Calculated properties

MACE-MPA-0 (machine-learned potential) gives CGaTaTi (No. 164) (in the HfTaGaC lattice) (remark: without LO-TO splitting) a highest zone-center phonon of 528 cm⁻¹.
r2SCAN predicts that Pd₂Ti (No. 139) (+2% axial strain in the [100] direction) (remark: without LO-TO splitting) has a highest zone-center phonon of 211 cm⁻¹.
PBEsol gives AuGaZr₂ (No. 65) (remark: without LO-TO splitting) a highest zone-center phonon of 230 cm⁻¹.
PET-OMAD-S (machine-learned potential) predicts that As₂GaIn₅Sb₄ (No. 5) (remark: without LO-TO splitting) has a highest zone-center phonon of 214 cm⁻¹.
HSE06 gives Zr2VIn3 (R-3m) (on the lattice of Zr2VAl3) (remark: without LO-TO splitting) a highest zone-center phonon of 418 cm⁻¹.
HSE06 gives Mg3Cu2In (P4/mmm) (remark: doubtful: this method may have relaxed the cell to another structure than the given one; without LO-TO splitting) a highest zone-center phonon of 258 cm⁻¹.
LDA gives Cs2ZnF5 (P4/mmm) (+2% biaxial strain in the (001) plane, other dimensions held) (remark: without LO-TO splitting) a highest zone-center phonon of 462 cm⁻¹.
r2SCAN predicts that AlIn₂Mg (No. 119) ((001)-plane biaxial strain: +3%) (remark: without LO-TO splitting) has a highest zone-center phonon of 202 cm⁻¹.